First-principles data

At the r2SCAN meta-GGA level, the (010) surface plane of SrPtCuAl5 intermetallic in Imm2, No. 44 (7.3-Å-thick slab) shows an E_vac − EF of 3.89 eV.